Calculated properties

Calculations on the (11-20) surface of HfZr2TiN4 (space group P3m1) (7.7 Å film) with PBEsol yield an E_surf of 2.77 J m⁻².